We ran r²SCAN on GaPO4 in I-4 and found that its Ga 4s orbital occupancy per atom is 0.5, its DOS-weighted average of E − E_VBM over occupied Ga 4s states is -6.96 eV, its Ga 4p orbital occupancy per atom is 0.8, its DOS-weighted average of E − E_VBM over occupied Ga 4p states is -4.18 eV, its P 3p orbital occupancy per atom is 1.0 and its DOS-weighted average of E − E_VBM over occupied P 3p states is -4.60 eV.
We ran r²SCAN on Sc5AgZn4 in P4/mmm and found that its Sc 3d orbital occupancy per atom is 2.1, its band center ε_3d − E_F of occupied Sc states is -1.60 eV, its Ag 4d orbital occupancy per atom is 9.7, its band center ε_4d − E_F of occupied Ag states is -5.36 eV, its Zn 3d orbital occupancy per atom is 9.9 and its band center ε_3d − E_F of occupied Zn states is -7.25 eV.
When Cs2VF4 in I4/mmm is calculated with r2SCAN+U, the Cs 5p orbital occupancy per atom is 5.9, the DOS-weighted average of E − E_VBM over occupied Cs 5p states is -9.11 eV, the V 3d orbital occupancy per atom is 3.4, the DOS-weighted average of E − E_VBM over occupied V 3d states is -0.73 eV, the F 2p orbital occupancy per atom is 5.8 and the DOS-weighted average of E − E_VBM over occupied F 2p states is -5.42 eV.
When C5H9EuN2O8 in C2221 is calculated with r2SCAN+rVV10, the N 2p orbital occupancy per atom is 4.1, the DOS-weighted average of E − E_VBM over occupied N 2p states is -5.58 eV, the H 1s orbital occupancy per atom is 0.7, the DOS-weighted average of E − E_VBM over occupied H 1s states is -6.21 eV, the Eu 5d orbital occupancy per atom is 1.2 and the DOS-weighted average of E − E_VBM over occupied Eu 5d states is -4.27 eV.
When Sr4AgSn8 in Pmm2 is calculated with r²SCAN, the Ag 4d orbital occupancy per atom is 9.8, the band center ε_4d − E_F of occupied Ag states is -5.24 eV, the Sn 5s orbital occupancy per atom is 1.6, the band center ε_5s − E_F of occupied Sn states is -6.97 eV, the Sn 5p orbital occupancy per atom is 3.1 and the band center ε_5p − E_F of occupied Sn states is -2.01 eV.
When Ta2Cr2CoNi in Amm2 is calculated with r²SCAN, the Ta 5d orbital occupancy per atom is 4.0, the band center ε_5d − E_F of occupied Ta states is -2.44 eV, the Cr 3d orbital occupancy per atom is 5.2, the band center ε_3d − E_F of occupied Cr states is -2.09 eV, the Co 3d orbital occupancy per atom is 7.8 and the band center ε_3d − E_F of occupied Co states is -2.50 eV.
When ordered Ta0.75Nb0.25Mo2 in Immm is calculated with r²SCAN, the Ta 5d orbital occupancy per atom is 3.9, the band center ε_5d − E_F of occupied Ta states is -2.41 eV, the Nb 4d orbital occupancy per atom is 4.1, the band center ε_4d − E_F of occupied Nb states is -2.39 eV, the Mo 4d orbital occupancy per atom is 5.2 and the band center ε_4d − E_F of occupied Mo states is -2.46 eV.
We ran r²SCAN on Ba2Pd4Ge3As in P-4m2 and found that its Ge 4p orbital occupancy per atom is 3.0, its band center ε_4p − E_F of occupied Ge states is -2.84 eV, its As 4s orbital occupancy per atom is 1.7, its band center ε_4s − E_F of occupied As states is -10.94 eV, its As 4p orbital occupancy per atom is 3.8 and its band center ε_4p − E_F of occupied As states is -3.17 eV.